Simulation summary

Compound; Space group; Functional; Minimum vertical band gap from one-shot GW with spin-orbit coupling [eV]; Computed energy difference between the lowest direct and fundamental quasiparticle gaps (G₀W₀ including spin–orbit coupling) [eV]
Tl6Cd2Br3Cl7; Cm; G0W0 from r2SCAN (with r2SCAN's spin-orbit coupling added); 4.19; 0.03
Bi2OS2; P4/nmm; G0W0 from r2SCAN (with r2SCAN's spin-orbit coupling added); 0.76; 0.00
PbS; Pnma; G0W0 from r2SCAN (with r2SCAN's spin-orbit coupling added); 1.41; 0.00
Mg9PdSi10P20; P1; G0W0 from r2SCAN (with r2SCAN's spin-orbit coupling added); 1.99; 0.15
rock salt CdS; -; G0W0 from r2SCAN (with r2SCAN's spin-orbit coupling added); 2.76; 1.40
Ca6Zn2As2Se5; R-3m; G0W0 from r2SCAN (with r2SCAN's spin-orbit coupling added); 1.78; 0.00
In4TeSe3; R3m; G0W0 from r2SCAN (with r2SCAN's spin-orbit coupling added); 1.27; 0.00
Li2TeO4; P4122; G0W0 from r2SCAN (with r2SCAN's spin-orbit coupling added); 5.64; 0.02
SnS; P63mc; G0W0 from r2SCAN (with r2SCAN's spin-orbit coupling added); 1.77; 1.08
K2BeSiH6; P3m1; G0W0 from r2SCAN; 5.97; 0.12
Cd2Sn2TeI6; P-3m1; G0W0 from r2SCAN (with r2SCAN's spin-orbit coupling added); 1.53; 0.00
Zn2AlSbTe2; Cc; G0W0 from r2SCAN (with r2SCAN's spin-orbit coupling added); 2.25; 0.00
Zn2BeTe3; Cc; G0W0 from r2SCAN (with r2SCAN's spin-orbit coupling added); 2.96; 0.05
Ag2GeTeO6; R3; G0W0 from r2SCAN (with r2SCAN's spin-orbit coupling added); 2.26; 0.03
BiInF6; R-3; G0W0 from r2SCAN (with r2SCAN's spin-orbit coupling added); 7.33; 0.38
MoO3; P63/m; G0W0 from r2SCAN (with r2SCAN's spin-orbit coupling added); 5.15; 0.11